DFT results

GGA-PBEsol predicts that ScGe (Pnma) has a cell volume per atom of 18.6 Å^3/atom.

r²SCAN+D3(BJ) gives C$_2$INO (P-1) a cell volume per atom of 21.2 Å^3/atom.